V₂Ga₃ (P1̄) / DFT-PBEsol / volume 14.3 Å³ per atom
GdTi₂Ir₂ (Fmmm) / DFT-HSE06 / volume 19.2 Å³ per atom
YFe2GeP (I4mm) / DFT (LDA) / volume 14.0 Å³ per atom
Ti₃CN₂ (Cmcm) / DFT-r2SCAN / volume 9.7 Å³ per atom